orthorhombic Rh1 Ta1 (space group Pmma, orthorhombic); TPSS (remark: doubtful: it includes the strain energy of another functional's geometry); E<sub>f</sub> -0.43 eV atom⁻¹
trigonal Al3 Rh2 (space group P-3m1, trigonal); RPA@r2SCAN; E<sub>f</sub> -0.81 eV atom⁻¹
tetragonal Al1 Gd3 O1 (space group P-4m2, tetragonal), at 3 GPa; DFT (PBEsol); atomic volume 20.4 Å³/atom
tetragonal Ba4 Mg3 Zn1 (space group P4/mmm, tetragonal), +1.2% biaxial strain in the (001) plane; r2SCAN meta-GGA; atomic volume 40.1 Å³/atom
trigonal Co2 Mo1 Si4 W2 (space group P3m1, trigonal); r2SCAN meta-GGA; C33 299.7 GPa; C44 76.27 GPa; polycrystalline Poisson's ratio ν (Hill average) 0.373; polycrystalline longitudinal sound velocity 5.613 km s⁻¹; transverse wave speed c<sub>T</sub> in a polycrystalline solid 2.523 km s⁻¹; θ<sub>D</sub> from elastic constants 345.3 K
monoclinic Ag2 O4 Si1 Zn1 (space group Pc, monoclinic), +0.8% biaxial strain in the (001) plane; PET-MAD-S 1.6 (machine-learned potential); ΔE vs. the undeformed cell 0.501 meV atom⁻¹; average in-plane stress (tensile positive) 0.783 GPa
rhombohedral Hf1 In1 Se2 (space group R-3m, rhombohedral); mBEEF; density of states N(E) averaged over approximately E<sub>F</sub> ± 0.2 eV 0.433 states/eV per atom; mean Fermi speed 6.019 10⁵ m/s
hexagonal Se8 Ti3 W1 (space group P-6m2, hexagonal); HSE06+D3(BJ) (remark: doubtful: it includes the strain energy of another functional's geometry); E<sub>f</sub> -0.99 eV atom⁻¹
TaCoNiAl (space group F-43m); PET-OMat-S (machine-learned potential) (remark: without LO-TO splitting); ω<sub>max</sub>(Γ) 297 cm^-1
rhombohedral Co1 In2 O6 Ti1 (space group R3, rhombohedral); HSE06 hybrid DFT; maximum spin magnetic moment on a single atom 2.704 μ_B
tetragonal Ba1 Sr1 Te2 (space group P4/mmm, tetragonal); DFT (PBEsol); E<sub>f</sub> -1.74 eV atom⁻¹
monoclinic C<sub>10</sub>H<sub>22</sub>Cl<sub>4</sub>Se<sub>2</sub>Sn (space group C2/c, monoclinic); r2SCANh; theoretical direct band gap 3.978 eV